First-principles data

| Compound | Symmetry | Method | Computed band gap [eV] |
|---|---|---|---|
| Si(BO3)Cl | P-3 | hybrid DFT (HSE06) | 7.59 |
| Na4Ag6Hg2S7 | Fmm2 | hybrid DFT (HSE06) | 1.66 |
| Zr5Si2O4S4 | I4/mmm | DFT (PBE) | 0.00 |
| Lu3O4Cl | Cmcm | DFT (PBE) | 3.51 |